Calculated properties

Task: estimate the optB88-vdW result for Br substituting for Te (site 2 of 4) in TaW3Se4Te4 in P3m1 (1 in 12) (remark: doubtful: it includes the strain energy of another functional's geometry).
Answer: energy of substitution 0.44 eV